neutral K atom interacting with a neutral Ca atom in vacuum, lowest electronic state found, head-on collision, by centre-of-mass energy
functional: scalar-relativistic MP2
remark: not checked against measurements
distance of closest approach r0 at E = 1000 eV: 0.4738 angstrom
distance of closest approach r0 at E = 3000 eV: 0.308 angstrom